When the Ni3P (110) [I-4]/GeTe (11-20) [R3m] interface is calculated with r2SCAN+rVV10, the d_min (film–substrate) is 2.28 Å and the potential step due to the interface dipole is 0.03 eV.